Computed values

Calculations on rhombohedral InGaZnO4 (R3m) with Ti substituting for 11.1% of the Ga (1.4×10²¹ dopants per cm³) (Ga and Zn on separate crystal planes, periodically arranged neutral dopants, cell fixed to the undoped r2SCAN one, spin-orbit interaction omitted) with r²SCAN (remark: not checked against measurements) yield a shift of the valence band edge on doping (aligned at the host's cores) of -0.073 eV, a spectral weight kept by the valence band edge of 97 %, a share of the valence band edge on Ti of 0.4 %, a shift of the conduction band edge on doping (aligned at the host's cores) of 0.073 eV, a spectral weight kept by the conduction band edge of 97 % and a share of the conduction band edge on Ti of 0.7 %.

With TASK on r2SCAN geometries, we obtain for ZnO (P63mc) with Se on 2.78% of the O sites (1.2×10²¹ cm⁻³) (periodic array of neutral dopants, at the undoped r2SCAN lattice, no spin-orbit coupling) (remark: not checked against measurements) a shift of the valence band edge on doping (aligned at the host's cores) of 0.218 eV, a spectral weight kept by the valence band edge of 54 %, a share of the valence band edge on Se of 17 %, a shift of the conduction band edge on doping (aligned at the host's cores) of 0.084 eV, a spectral weight kept by the conduction band edge of 97 % and a share of the conduction band edge on Se of 1.3 %.

With HSE06 on r2SCAN geometries, we obtain for Al-doped β-Ga2O3 (C2/m, 8.33% of Ga sites substituted, 3.2×10²¹ cm⁻³) (neutral dopants periodically arranged on Cs sites with 6-fold oxygen coordination, undoped lattice constants from r2SCAN, SOC omitted) (remark: not checked against measurements; another form is close in energy, and other methods may prefer it) a shift of the valence band edge on doping (aligned at the host's cores) of 0.044 eV, a spectral weight kept by the valence band edge of 98 %, a share of the valence band edge on Al of 0.1 %, a shift of the conduction band edge on doping (aligned at the host's cores) of 0.093 eV, a spectral weight kept by the conduction band edge of 99 % and a share of the conduction band edge on Al of 2.1 %.

With TASK on r2SCAN geometries, we obtain for H-doped β-Ga2O3 (C2/m, 2.78% of O sites substituted, 1.6×10²¹ cm⁻³) (uncharged dopants in a regular array, each next to 3 gallium atoms (1 in tetrahedral positions), r2SCAN lattice as before doping, mirror-only site symmetry, SOC ignored) (remark: not checked against measurements; another form is close in energy, and other methods may prefer it) a shift of the valence band edge on doping (aligned at the host's cores) of -0.048 eV, a spectral weight kept by the valence band edge of 90 %, a share of the valence band edge on H of 0.0 %, a shift of the conduction band edge on doping (aligned at the host's cores) of 0.109 eV, a spectral weight kept by the conduction band edge of 93 % and a share of the conduction band edge on H of 1.4 %.

With r2SCAN on r2SCAN+rVV10 geometries, we obtain for 2H-WSe2 (P63/mmc) substitutionally doped with niobium to 5.0×10²⁰ cm⁻³ (3.12% of the tungsten sites) (layered crystal in bulk form, neutral dopant superlattice, r2SCAN+rVV10 cell parameters of the undoped host, SOC excluded) (remark: not checked against measurements) a shift of the valence band edge on doping (aligned at the host's cores) of 0.053 eV, a spectral weight kept by the valence band edge of 97 %, a share of the valence band edge on Nb of 3.4 %, a shift of the conduction band edge on doping (aligned at the host's cores) of 0.024 eV, a spectral weight kept by the conduction band edge of 99 % and a share of the conduction band edge on Nb of 1.0 %.

Calculations on H-substituted SnO2 (P42/mnm, O-site dopant fraction x = 3.12%, N_H = 1.7×10²¹ cm⁻³) (regularly spaced neutral dopants, constrained to the pristine r2SCAN cell, no SO coupling) with HSE06 on r2SCAN geometries (remark: not checked against measurements) yield a shift of the valence band edge on doping (aligned at the host's cores) of -0.078 eV, a spectral weight kept by the valence band edge of 93 %, a share of the valence band edge on H of 0.0 %, a shift of the conduction band edge on doping (aligned at the host's cores) of 0.205 eV, a spectral weight kept by the conduction band edge of 91 % and a share of the conduction band edge on H of 3.0 %.

Calculations on Si3Ge (P-4m2) with In on 12.5% of the Ge sites (1.5×10²¹ cm⁻³) (ordered alloy, periodic array of neutral dopants, at the undoped r2SCAN lattice, no spin-orbit coupling) with r²SCAN (remark: not checked against measurements) yield a shift of the valence band edge on doping (aligned at the host's cores) of 0.288 eV, a spectral weight kept by the valence band edge of 85 %, a share of the valence band edge on In of 10 %, a shift of the conduction band edge on doping (aligned at the host's cores) of 0.110 eV, a spectral weight kept by the conduction band edge of 96 % and a share of the conduction band edge on In of 5.9 %.

With LAK on r2SCAN geometries, we obtain for β-Ga2O3 (C2/m) containing Ta_Ga defects at 9.5×10²⁰ cm⁻³ (2.5% of all Ga sites) (periodic supercell, dopant charge state q = 0, site next to 6 O, undoped r2SCAN cell parameters, SOC not included) (remark: not checked against measurements) a shift of the valence band edge on doping (aligned at the host's cores) of -0.045 eV, a spectral weight kept by the valence band edge of 96 %, a share of the valence band edge on Ta of 0.0 %, a spin splitting of the valence band edge (minority minus majority) of 0.001 eV, a shift of the conduction band edge on doping (aligned at the host's cores) of -0.025 eV and a spectral weight kept by the conduction band edge of 59 %.